amorphous In-Ga-Zn-O (In:Ga:Zn = 3:2:1), O atom (bonded to 2 In and 1 Zn; to 2 In and 2 Zn without the defect; 2.70 Å from the defect) at an O vacancy (charge 0; the missing O was bonded to 1 In, 1 Ga and 2 Zn; nearest metals Ga at 1.7 Å, Zn at 2.0 Å, In at 2.4 Å, Zn at 2.5 Å and Ga at 3.2 Å); HSE06 on r2SCAN geometries (remark: such values missed their lab check; a learned potential made the glass); ¹⁷O quadrupolar coupling constant C_Q: 5.36 MHz
amorphous indium zinc oxide with an atomic In:Zn ratio of 1:3, O atom (bonded to 2 In and 2 Zn; 1.75 Å from the defect) at interstitial H (charge -1; as a hydroxyl; nearest metals Zn at 2.5 Å, In at 2.5 Å, Zn at 2.6 Å, In at 2.7 Å and Zn at 2.7 Å); LAK on r2SCAN geometries (remark: such values missed their lab check; a learned potential made the glass; it may ionize in a larger cell; metals trap two of the electrons, and in HSE06 such forms are almost never as stable as charge +1); ¹⁷O quadrupolar coupling constant C_Q: 2.28 MHz
amorphous indium zinc oxide with an atomic In:Zn ratio of 1:5, O atom (bonded to 1 In and 3 Zn; 3.52 Å from the defect) at an O vacancy holding one H (charge -1; as H on metal; the missing O was bonded to 1 In and 3 Zn; nearest metals Zn at 1.9 Å, Zn at 2.0 Å, Zn at 2.1 Å, In at 2.6 Å and Zn at 3.1 Å); LAK on r2SCAN geometries (remark: such values missed their lab check; a learned potential made the glass; metals trap two of the electrons, and in HSE06 such forms are almost never as stable as charge +1); ¹⁷O quadrupolar coupling constant C_Q: -3.02 MHz
amorphous In-Ga-Zn-O (In:Ga:Zn = 2:1:3), O atom (bonded to 1 In and 3 Zn; 2.76 Å from the defect) at two interstitial H from a split H2 (charge 0; as one H on metal and a hydroxyl; the metals nearest to either H are Zn at 1.7 Å, Zn at 1.8 Å, Zn at 2.2 Å, In at 2.6 Å and In at 2.8 Å); LAK on r2SCAN geometries (remark: such values missed their lab check; a learned potential made the glass); ¹⁷O quadrupolar coupling constant C_Q: -1.96 MHz
amorphous indium zinc oxide with an atomic In:Zn ratio of 2:1, O atom (bonded to 3 In and 1 Zn; to 2 In and 2 Zn without the defect; 2.67 Å from the defect) at interstitial H (charge -1; as H on metal; nearest metals Zn at 1.6 Å, Zn at 2.2 Å, Zn at 2.7 Å, In at 2.8 Å and Zn at 3.0 Å); r2SCAN meta-GGA (remark: such values missed their lab check; a learned potential made the glass; usually not the lowest form at this charge; includes a lasting rearrangement of the glass); ¹⁷O quadrupolar coupling constant C_Q: 2.76 MHz; asymmetry parameter η of the electric field gradient tensor: 0.51
amorphous In-Ga-Zn oxide (In:Ga:Zn = 10:1:1), O atom (bonded to 3 In at 2.09 to 2.21 Å) (the lower in coupling of 2 such), defect-free, quenched sample 5; LAK on r2SCAN geometries (remark: such values missed their lab check; a learned potential made the glass); ¹⁷O quadrupolar coupling constant C_Q: 2.87 MHz
amorphous indium gallium oxide with an atomic In:Ga ratio of 3:1, O atom (neighbours Ga at 1.81 Å (which has 4 O), In at 2.19 Å (5 O), In at 2.37 Å (7 O); 2.48 Å from the defect) at an O vacancy holding two H (charge 0; as two H on metals; the missing O was bonded to 2 In and 2 Ga; nearest metals Ga at 1.8 Å, In at 2.3 Å, Ga at 2.5 Å, In at 2.6 Å and Ga at 3.5 Å); LAK on r2SCAN geometries (remark: such values missed their lab check; a learned potential made the glass; the sign means little, as η is near 1); ¹⁷O quadrupolar coupling constant C_Q: 5.26 MHz; asymmetry parameter η of the electric field gradient tensor: 0.86
amorphous Ga-Zn oxide (Ga:Zn = 1:2), O atom (bonded to 1 Ga and 3 Zn; 3.24 Å from the defect) at interstitial H (charge -1; as a hydroxyl; nearest metals Ga at 2.3 Å, Zn at 2.4 Å, Ga at 2.6 Å, Ga at 2.7 Å and Zn at 2.8 Å); LAK on r2SCAN geometries (remark: such values missed their lab check; a learned potential made the glass; it may ionize in a larger cell; metals trap two of the electrons, and in HSE06 such forms are almost never as stable as charge +1); ¹⁷O quadrupolar coupling constant C_Q: 2.68 MHz
amorphous indium gallium oxide with an atomic In:Ga ratio of 1:1, O atom (bonded to 3 In at 2.04 to 2.16 Å), quenched, defect-free, sample ID 6; LAK on r2SCAN geometries (remark: such values missed their lab check; a learned potential made the glass); ¹⁷O quadrupolar coupling constant C_Q: 4.86 MHz
amorphous-phase In2O3, O atom (of a hydroxyl; neighbours In at 2.10 Å (which has 5 O), In at 2.27 Å (6 O); H at 0.981 Å; 0.98 Å from the defect) at interstitial H (charge +1; as a hydroxyl; nearest metals In at 2.6 Å, In at 2.6 Å, In at 2.6 Å, In at 2.7 Å and In at 2.8 Å); r2SCAN meta-GGA (remark: such values missed their lab check; a learned potential made the glass); ¹⁷O quadrupolar coupling constant C_Q: -5.41 MHz; asymmetry parameter η of the electric field gradient tensor: 0.47
amorphous InGaZnO4 generated with a cooling rate of 3 K/ps, O atom (bonded to 2 Ga and 2 Zn; to 1 Ga and 2 Zn without the defect; 2.96 Å from the defect) at interstitial H (charge +1; as a hydroxyl; nearest metals Ga at 2.2 Å, Zn at 2.4 Å, Zn at 2.4 Å, Zn at 2.5 Å and In at 2.7 Å); r2SCAN meta-GGA (remark: such values missed their lab check; a learned potential made the glass); ¹⁷O quadrupolar coupling constant C_Q: 4.09 MHz; asymmetry parameter η of the electric field gradient tensor: 0.27
amorphous gallium zinc oxide with an atomic Ga:Zn ratio of 1:5, O atom (bonded to 4 Zn; 2.92 Å from the defect) at interstitial H (charge -1; as a hydroxyl; nearest metals Zn at 2.3 Å, Zn at 2.4 Å, Zn at 2.6 Å, Ga at 2.6 Å and Zn at 2.6 Å); LAK on r2SCAN geometries (remark: such values missed their lab check; a learned potential made the glass; metals trap two of the electrons, and in HSE06 such forms are almost never as stable as charge +1; includes a lasting rearrangement of the glass); ¹⁷O quadrupolar coupling constant C_Q: -1.41 MHz
amorphous In-Ga-Zn oxide (In:Ga:Zn = 1:4:1), O atom (bonded to 1 In and 2 Ga; 3.39 Å from the defect) at interstitial H (charge -1; as a hydroxyl; nearest metals Ga at 2.4 Å, Ga at 2.6 Å, Zn at 2.7 Å, Ga at 2.8 Å and In at 3.0 Å); LAK on r2SCAN geometries (remark: such values missed their lab check; a learned potential made the glass; it may ionize in a larger cell; metals trap two of the electrons, and in HSE06 such forms are almost never as stable as charge +1); ¹⁷O quadrupolar coupling constant C_Q: 5.29 MHz
amorphous gallium zinc oxide with an atomic Ga:Zn ratio of 2:1, O atom (bonded to 3 Ga; 3.03 Å from the defect) at an O vacancy holding one H (charge +1; as H on metal; the missing O was bonded to 2 Ga and 1 Zn; nearest metals Ga at 1.7 Å, Zn at 3.0 Å, Ga at 3.0 Å, Ga at 3.2 Å and Ga at 3.5 Å); HSE06 on r2SCAN geometries (remark: such values missed their lab check; a learned potential made the glass; includes a lasting rearrangement of the glass); ¹⁷O quadrupolar coupling constant C_Q: 4.93 MHz
amorphous gallium zinc oxide with an atomic Ga:Zn ratio of 5:1, O atom (bonded to 4 Ga; 3.01 Å from the defect) at an O vacancy (charge +2; the missing O was bonded to 3 Ga; nearest metals Ga at 1.8 Å, Ga at 2.0 Å, Ga at 2.4 Å, Ga at 3.2 Å and Ga at 3.2 Å); r2SCAN meta-GGA (remark: such values missed their lab check; a learned potential made the glass); ¹⁷O quadrupolar coupling constant C_Q: -2.99 MHz; asymmetry parameter η of the electric field gradient tensor: 0.29
amorphous indium zinc oxide with an atomic In:Zn ratio of 1:2, O atom (bonded to 2 In and 2 Zn at 2.01 to 2.19 Å), quenched, defect-free, sample ID 7; LAK on r2SCAN geometries (remark: such values missed their lab check; a learned potential made the glass; the sign means little, as η is near 1); ¹⁷O quadrupolar coupling constant C_Q: -3.08 MHz
amorphous indium gallium oxide with an atomic In:Ga ratio of 1:2, O atom (bonded to 1 In and 2 Ga; 3.06 Å from the defect) at interstitial H (charge -1; as H on metal; nearest metals Ga at 1.8 Å, In at 2.1 Å, In at 2.4 Å, In at 3.3 Å and Ga at 3.5 Å); r2SCAN meta-GGA (remark: such values missed their lab check; a learned potential made the glass; usually not the lowest form at this charge; includes a lasting rearrangement of the glass); ¹⁷O quadrupolar coupling constant C_Q: 5.30 MHz; asymmetry parameter η of the electric field gradient tensor: 0.13
amorphous indium gallium oxide with an atomic In:Ga ratio of 1:5, O atom (bonded to 3 Ga; 3.75 Å from the defect) at an O vacancy (charge +2; the missing O was bonded to 3 Ga; nearest metals Ga at 2.1 Å, Ga at 2.3 Å, Ga at 2.7 Å, Ga at 2.7 Å and Ga at 3.8 Å); r2SCAN meta-GGA (remark: such values missed their lab check; a learned potential made the glass); ¹⁷O quadrupolar coupling constant C_Q: 3.92 MHz; asymmetry parameter η of the electric field gradient tensor: 0.84
amorphous indium gallium oxide with an atomic In:Ga ratio of 2:1, O atom (bonded to 2 In and 1 Ga; 2.95 Å from the defect) at interstitial H (charge +1; as a hydroxyl; nearest metals In at 2.6 Å, Ga at 2.6 Å, In at 2.7 Å, In at 2.8 Å and In at 3.5 Å); HSE06 on r2SCAN geometries (remark: such values missed their lab check; a learned potential made the glass); ¹⁷O quadrupolar coupling constant C_Q: 5.14 MHz
amorphous In-Zn oxide (In:Zn = 5:1), O atom (bonded to 3 In and 1 Zn; 3.68 Å from the defect) at interstitial H (charge -1; as a hydroxyl; nearest metals In at 2.6 Å, In at 2.8 Å, In at 2.8 Å, In at 2.8 Å and In at 2.8 Å); HSE06 on r2SCAN geometries (remark: such values missed their lab check; a learned potential made the glass; it may ionize in a larger cell; metals trap two of the electrons, and in HSE06 such forms are almost never as stable as charge +1; includes a lasting rearrangement of the glass); ¹⁷O quadrupolar coupling constant C_Q: -2.59 MHz
amorphous In-Ga-Zn-O (In:Ga:Zn = 1:3:6), O atom (bonded to 4 Zn; 2.77 Å from the defect) at an O vacancy (charge 0; the missing O was bonded to 1 Ga and 3 Zn; nearest metals Ga at 1.6 Å, Zn at 1.7 Å, Zn at 1.8 Å, Zn at 2.7 Å and Zn at 3.0 Å); LAK on r2SCAN geometries (remark: such values missed their lab check; a learned potential made the glass); ¹⁷O quadrupolar coupling constant C_Q: -2.81 MHz
amorphous In-Ga-Zn-O (In:Ga:Zn = 3:1:1), O atom (bonded to 4 In at 2.18 to 2.26 Å), quenched, defect-free, sample ID 7; r2SCAN with semicore states (remark: such values missed their lab check; a learned potential made the glass; the sign means little, as η is near 1); ¹⁷O quadrupolar coupling constant C_Q: 2.03 MHz
amorphous In-Ga-Zn-O (In:Ga:Zn = 1:2:1), O atom (bonded to 2 In and 2 Ga; 3.06 Å from the defect) at interstitial H (charge +1; as a hydroxyl; nearest metals Ga at 2.5 Å, Ga at 2.5 Å, Zn at 2.9 Å, In at 3.0 Å and In at 4.0 Å); r2SCAN meta-GGA (remark: such values missed their lab check; a learned potential made the glass; includes a lasting rearrangement of the glass); ¹⁷O quadrupolar coupling constant C_Q: -2.86 MHz; asymmetry parameter η of the electric field gradient tensor: 0.63
amorphous In-Ga-Zn oxide (In:Ga:Zn = 2:3:1), O atom (bonded to 1 In, 2 Ga and 1 Zn; 2.71 Å from the defect) at an O vacancy holding one H (charge -1; as H on metal; the missing O was bonded to 1 In and 2 Ga; nearest metals Ga at 1.7 Å, In at 1.8 Å, Ga at 2.1 Å, Ga at 3.0 Å and Ga at 3.5 Å); HSE06 on r2SCAN geometries (remark: such values missed their lab check; a learned potential made the glass; the structure isn't a minimum in HSE06; metals trap two of the electrons, and in HSE06 such forms are almost never as stable as charge +1; includes a lasting rearrangement of the glass); ¹⁷O quadrupolar coupling constant C_Q: 3.06 MHz
amorphous In-Ga-Zn-O (In:Ga:Zn = 1:1:2), O atom (bonded to 1 In and 2 Ga; 3.90 Å from the defect) at interstitial H (charge +1; as a hydroxyl; nearest metals Ga at 2.4 Å, Zn at 2.5 Å, Ga at 2.7 Å, Zn at 2.8 Å and In at 2.9 Å); HSE06 on r2SCAN geometries (remark: such values missed their lab check; a learned potential made the glass); ¹⁷O quadrupolar coupling constant C_Q: 6.51 MHz
amorphous-phase Ga2O3, O atom (bonded to 3 Ga; 2.89 Å from the defect) (the lower in coupling of 2 such) at an O vacancy holding one H (charge +1; as H on metal; the missing O was bonded to 3 Ga; nearest metals Ga at 1.7 Å, Ga at 1.9 Å, Ga at 2.8 Å, Ga at 2.9 Å and Ga at 3.2 Å); HSE06 on r2SCAN geometries (remark: such values missed their lab check; a learned potential made the glass); ¹⁷O quadrupolar coupling constant C_Q: 5.16 MHz
amorphous In-Ga-Zn-O (In:Ga:Zn = 5:1:3), O atom (bonded to 3 In and 1 Ga at 2.13 to 2.29 Å), quenched, defect-free, sample ID 6; LAK on r2SCAN geometries (remark: such values missed their lab check; a learned potential made the glass); ¹⁷O quadrupolar coupling constant C_Q: 2.86 MHz
amorphous Ga-Zn oxide (Ga:Zn = 1:1), O atom (bonded to 2 Ga and 1 Zn; 3.04 Å from the defect) at interstitial H (charge -1; as H on metal; nearest metals Zn at 1.6 Å, Zn at 1.8 Å, Ga at 3.1 Å, Ga at 3.2 Å and Zn at 3.3 Å); r2SCAN meta-GGA (remark: such values missed their lab check; a learned potential made the glass; usually not the lowest form at this charge); ¹⁷O quadrupolar coupling constant C_Q: 4.11 MHz; asymmetry parameter η of the electric field gradient tensor: 0.46
amorphous In-Ga-Zn-O (In:Ga:Zn = 1:3:2), O atom (bonded to 1 In, 1 Ga and 1 Zn; 3.45 Å from the defect) at an O vacancy holding one H (charge +1; as H on metal; the missing O was bonded to 2 In and 1 Ga; nearest metals In at 1.9 Å, In at 2.1 Å, Ga at 2.8 Å, Zn at 3.3 Å and Ga at 3.4 Å); r2SCAN meta-GGA (remark: such values missed their lab check; a learned potential made the glass); ¹⁷O quadrupolar coupling constant C_Q: 4.22 MHz; asymmetry parameter η of the electric field gradient tensor: 0.77
amorphous In-Ga-Zn-O (In:Ga:Zn = 4:1:1), O atom (bonded to 2 In and 2 Zn; to 2 In, 1 Ga and 1 Zn without the defect; 2.80 Å from the defect) at an O vacancy with one H 3.6 Å away (charge -1; as H on metal; the missing O was bonded to 2 In, 1 Ga and 1 Zn; the metals nearest to the vacant site are Zn at 1.8 Å, In at 1.8 Å, Zn at 2.5 Å, In at 2.7 Å and In at 3.5 Å); LAK on r2SCAN geometries (remark: such values missed their lab check; a learned potential made the glass; it may ionize in a larger cell; metals trap two of the electrons, and in HSE06 such forms are almost never as stable as charge +1); ¹⁷O quadrupolar coupling constant C_Q: 2.80 MHz